DFT results

Task: estimate the r2SCAN+rVV10 result for Pb₃TeSe₂ (P3̄m1).
Answer: volume 31 Å³ per atom

Q: What does r2SCAN+D4 give for GaTeCl (Pmn2₁)?
A: The ρ is 4.20 g/cm3 and the decomposition energy (negative if stable) is 14 meV per atom.
Experimentally, GaTeCl (phase not stated) has a density of 4.17 g/cm³.

Task: estimate the r2SCAN, of the electrons alone, at long wavelengths result for MoSe₂O₇ (P1).
Answer: refractive index anisotropy (Δn) 0.315 and refr. index 2.052

Q: What does r2SCAN give for Ta₂Te (P4/nmm)?
A: The r2SCAN plasma frequency is 2.23 eV, the electrical resistivity of a square nanowire 8 nm wide at 300 K (r2SCAN) is 210.3 uOhm cm, the phonon-limited resistivity at 77 K from the Ziman formula (r2SCAN) is 48.01 uOhm cm, the phonon-limited temperature coefficient of resistivity α (r2SCAN, 300 K) is 0.35 % per K, the r2SCAN Drude scattering time τ at 300 K is 4.1 fs and the resistivity anisotropy ρ_max/ρ_min is 3.99.